| Compound | Space group | System | Functional | Computed Eg [eV] | expt. |
|---|---|---|---|---|---|
| MnTe | P63/mmc | (11-20) surface, 4.0 Å film | DFT (LDA) | 0.00 | bulk MnTe (hexagonal, P63/mmc): optical gap = 1.25 eV (300 K, optical absorption and reflection) |
| Cu2InAlO4 | C2/m | - | DFT-PBEsol | 0.91 | - |
| Ga3Sb2As | Cm | - | DFT-PBEsol | 0.00 | - |
| Al₃AsP₂ | Cmc2₁ | - | HSEsol | 2.50 | - |